According to r²SCAN+D4, AlCsSe2 [Ama2, No. 40] (remark: doubtful: it includes the strain energy of another functional's geometry) has a formation energy of -1.34 eV/atom.
According to HSE06, HgCu2SiS4 [Pc, No. 7] (+4.5% shear strain between [001] and [010]) has a theoretical smallest direct gap of 1.937 eV, an energy relative to the unstrained cell of 3.356 meV/atom and a shear stress of 1.217 GPa.
According to HISS+SOC, SrYZn [P4/nmm] has a theoretical band gap of 0.00 eV.
According to LDA (VWN), ZnFeMn2 [P4/mmm, No. 123] has a density of states within about 0.2 eV of the Fermi level of 0.905 states/eV per atom, a mean Fermi velocity of 2.474 10⁵ m/s, a spin polarisation near the Fermi level of 26.03 % and a largest spin moment on one atom of 2.063 μB.
At the r2SCAN level, Cu3La [R-3m, No. 166] shows a density of states within about 0.2 eV of the Fermi level of 0.606 states/eV per atom, a mean Fermi velocity of 4.423 10⁵ m/s, a Drude plasma energy (mean over directions) of 4.638 eV, a Drude plasma energy (in the basal plane) of 5.214 eV, a Drude plasma energy (along c) of 3.189 eV and a resistivity times mean free path, ρλ (mean over directions) of 12.26 10⁻¹⁶ Ω m².
According to PET-OMAD-S (machine-learned potential), Cd2Be2SeTe3 [Fmm2, No. 42] (remark: without LO-TO splitting) has a highest zone-center phonon frequency of 463 cm-1.
According to SevenNet-l3i5 (machine-learned potential), Al3GaAs3Sb [Cm, No. 8] has a lowest optical phonon at the zone centre (negative if imaginary) of 61.39 cm⁻¹.
At the r2SCAN level, NiRh3Mo2 [P-6m2, No. 187] (remark: doubtful) shows a lowest optical phonon at the zone centre (negative if imaginary) of 68.33 cm⁻¹.
At the HSE06 level, W5Nb2 [R-3m, No. 166] (+1% biaxial strain in the (0001) plane, other dimensions held) shows a theoretical band gap of 0.00 eV.
According to LDA, YAl2 [P6/mmm] (-1% biaxial strain in the (0001) plane) (remark: without LO-TO splitting) has a highest zone-center phonon frequency of 388 cm-1.
At the OFR2 level, Al6CuRh [P4/mmm, No. 123] shows a density of states within about 0.2 eV of the Fermi level of 0.396 states/eV per atom.
At the r2SCAN level, ZnSrP [C2/m, No. 12] (on the lattice of CaZnP) shows a lowest optical phonon at the zone centre (negative if imaginary) of 116.3 cm⁻¹.
At the r²SCAN-L level, ZnNi2Sc3 [P4/mmm, No. 123] (+2.4% biaxial strain in the (100) plane, other dimensions held) shows a density of states within about 0.2 eV of the Fermi level of 0.712 states/eV per atom, an energy relative to the unstrained cell of 11.16 meV/atom and a mean in-plane stress, positive in tension of 4.802 GPa.
According to r2SCAN, Mg3V2O8 [Cmce] (remark: without LO-TO splitting) has a highest zone-center phonon frequency of 926 cm-1.
At the RPA@r²SCAN level, Ti2ZrO [Cmmm, No. 65] shows a formation energy of -1.51 eV/atom.
According to HSE06, NiV2Si2 [Immm, No. 71] (on the lattice of Nb2NiSi2) has a lowest optical phonon at the zone centre (negative if imaginary) of 14.49 cm⁻¹.